First-principles data

According to r2SCAN+rVV10, C15H13NO7S (P-1, no. 2) has a shortest C–H distance of 1.08 Å, a shortest C–O distance of 1.22 Å, a shortest O–N distance of 1.22 Å, a first-neighbor distance r(C–C) of 1.38 Å and a shortest O–S distance of 1.43 Å. According to r2SCAN+rVV10, Ca1 Cl6 Cs2 Cu2 (C2/m, no. 12) has a shortest Cu–Cl distance of 2.22 Å, a shortest Ca–Cl distance of 2.69 Å and a shortest Cs–Cl distance of 3.54 Å. At the r2SCAN level, Mn1 Ni6 Sb1 (P-6m2, no. 187) shows a first-neighbor distance r(Ni–Ni) of 2.46 Å, a shortest Mn–Ni distance of 2.58 Å and a shortest Ni–Sb distance of 2.58 Å. According to r2SCAN, Ba2 Ge1 In7 (P-4m2, no. 115) has a first-neighbor distance r(In–In) of 2.84 Å, a shortest In–Ge distance of 2.89 Å and a shortest Ba–In distance of 3.78 Å. According to r2SCAN, Cr2 Ho1 K1 O8 (P-3m1, no. 164) has a shortest Cr–O distance of 1.59 Å, a shortest Ho–O distance of 2.22 Å and a shortest K–O distance of 2.88 Å. At the r2SCAN level, Bi1 O3 Sr1 (C2/c, no. 15) shows a shortest Bi–O distance of 2.11 Å and a shortest Sr–O distance of 2.51 Å. At the r2SCAN level, As3 La2 Pd6 (P-62m, no. 189) shows a shortest Pd–As distance of 2.48 Å and a shortest La–Pd distance of 3.08 Å. According to r2SCAN, Na1 S2 Tb1 (R-3m, no. 166) has a shortest Tb–S distance of 2.76 Å and a shortest Na–S distance of 2.92 Å.